Crystal & Symmetry & Theory & Remark & ΔE_f [eV per atom] \\
\hline
Zr2MoGe2 & P4/mbm, no. 127 & PBEsol & - & -0.75 \\
In2SnGeTe4 & P2/m, no. 10 & HSE06 & doubtful: it includes the strain energy of another functional's geometry & -0.23 \\
TaRuCoNi & Pmmm, no. 47 & HSE06 & doubtful: it includes the strain energy of another functional's geometry & -0.31 \\
Cr4CoRh & F-43m, no. 216 & HSE06 & - & 0.94 \\